{"formula": "gas-phase reaction Al(CH3CH(CH2)CH3)2I → AlH(CH3CH(CH2)CH3)I + CH3C(CH2)CH3", "xc": "r2SCAN-D4//PBE0-D3(BJ)", "remark": "the same calculation in ωB97M-V missed its lab check on main-group barriers; the saddle lies below the separated products", "enthalpy barrier at 298 K for one step [kJ/mol]": 88.5}
{"formula": "the gas-phase protolysis RuOF4 + HCl → RuOClF3 + HF", "xc": "ωB97M-V//ωB97X-D3(BJ)", "remark": "this method missed its lab check on activation energies; part of the path wasn't followed, so the barrier may be higher", "enthalpy of the singlet transition state relative to the separated reactants at 298 K [kJ/mol]": 40.1}